Simulation summary

At the r2SCAN-L level, hcp iron ((11-20) biaxial strain, ε = -0.75%) shows a density of states within about 0.2 eV of the Fermi level of 1.233 states/eV per atom, a mean Fermi velocity of 3.643 10⁵ m/s, an energy relative to the unstrained cell of 2.729 meV/atom and a mean in-plane stress, positive in tension of -4.902 GPa.

According to SOGGA11, HfNb5 (C2/m, No. 12) ([100] axis strained uniaxially by -1%) has a density of states within about 0.2 eV of the Fermi level of 1.472 states/eV per atom.